With r²SCAN, we obtain for 3C-SiC(001) with an ErSb overlayer a γ_int of 2.06 J/m2.